DFT results

cobalt disilicide (CoSi$_{2}$) (space group Fm$\bar{3}$m, #225), W$_{\mathrm{Si}}$ by RPBE on r²SCAN geometries (remark: not checked against measurements) → solution energy of W relative to bulk W and bulk Si 0.87 eV